Computed values

Compound & Symmetry & Case & Method & Remark & Result \\
\hline
molybdenum mononitride & Pnma & W replacing Mo & optB86b-vdW on r2SCAN geometries & not checked against measurements; the perfect host can distort, which makes this less sure & W impurity formation energy, referenced to bulk W and bulk Mo 0.36 eV \\
gas-phase dissociative ionization e⁻ + ZnCl2(OMe2) → ZnCl2⁺ + Me2O + 2 e⁻ & - & - & PBE0-D3(BJ)//ωB97X-D3(BJ) & not checked against measurements & 0 K thermochemical threshold energy 12.13 eV \\
model native oxide of W: a-WO$_{3}$, 4.1 OH nm⁻² & - & reaction O-H* + HfCl4 → O-HfCl3* + HCl, simulation cell cross-section 1.46 nm² & r2SCAN+rVV10 & one patch of a glass that a learned potential made & d$_{TS}$(H–Cl) of the bond formed in the reaction 1.41 angstrom; d$_{TS}$(Hf–O) of the bond formed in the reaction 2.14 angstrom; d$_{TS}$(O–H) of the bond cleaved in the reaction 1.43 angstrom; d$_{TS}$(Hf–Cl) of the bond cleaved in the reaction 2.73 angstrom; lower limit of the transition-state imaginary frequency 273 cm⁻¹; ΔZPE‡ relative to the separated reactants -0.11 eV \\
aqueous-phase Ti–O bond scission in the TiO$_{2}$ cluster model Ti(OH)$_{3}$-OTi(OH)$_{3}$ by HO$_{2}$⁻ without O–O cleavage in the anion & - & explicit solvation by 3 extra H2O, etchant conc. 1 M, alternate mechanism to the lowest found, via initial addition of the new ligand to the metal & LC-ωPBE-D3(BJ)/SMD//B3LYP-D4 & this method missed its lab check; the metal has fewer neighbors than in many solids, so may react far more easily than its film; the metal may hold too few waters; ωB97M-V's barriers on metals are below measured ones; forms with a further bridge, which can be much lower, were left out & overall free-energy barrier ΔG‡ (25 °C, largest climb from the reactants or any earlier minimum) 48.7 kJ/mol \\
P substituting for Cu at the metastable form of the Σ5 (310)[001] symmetric tilt grain boundary in θ-CuAl2 & - & one solute atom per 0.91 nm² & DFT (r2SCAN) & not checked against measurements & free-surface minus interface segregation energy per solute atom (Rice-Wang, negative = embrittling), with the most stable site on either fracture surface -0.53 eV; ΔW$_{sep}$ (solute at its lowest-energy fracture-surface site) -0.09 J m⁻²; fracture-surface segregation energy, lowest over the sites of both surfaces, relative to substitutional solute in bulk CuAl$_{2}$ (negative = attractive) -1.41 eV \\
reactant complex of the gas-phase ligand exchange Ti(N(CH3)2)3Cp + AlH3 → TiH(N(CH3)2)2Cp + AlH2(N(CH3)2) & - & singlet state & PBE0-D3(BJ)//ωB97X-D3(BJ) & not checked against measurements & enthalpy change from the free reactants at 298 K -123.9 kJ/mol \\
TiSi$_{2}$(001) (Strukturbericht C54, clean surface) & - & N atom (in N2; bonded to N) of reacted N2O (split into N2 (on Ti) and O (on Si and Ti)), at a coverage of 0.64/nm² & r2SCAN+rVV10 & the thin slab distorts; the surface is metastable, as it has a lower form; other products may be lower & d(N–N) 1.11 angstrom; vertical position with respect to the top non-H surface atom prior to adsorption 3.2 angstrom \\
gas-phase negative ion formation via e⁻ + Mg(CF$_{3}$)Cl → Mg(CF$_{3}$) + Cl⁻ & - & - & B2GP-PLYP-D3(BJ)//ωB97X-D3(BJ) & not checked against measurements & 0 K thermochemical threshold energy 1.15 eV \\